DFT results

compound & case & method & remark & σMT(E = 100 eV) [Å²] & σMT(E = 300 eV) [Å²] & σMT(E = 1000 eV) [Å²] & σMT(E = 3000 eV) [Å²] \\
\hline
isolated Li⁰–Ir⁰ atom pair & lowest electronic state found, classical scattering by the repulsive part of the potential, by centre-of-mass energy & scalar-relativistic PBE0 & not checked against measurements & 2.05 & 1.14 & 0.527 & 0.224 \\